GeSi2O6 [C2, #5], +3% biaxial strain parallel to (001)
functional: rigid-ion Morse (force field)
energy relative to the unstrained structure: 5.375 meV/atom
average in-plane stress (tensile positive): 1.987 GPa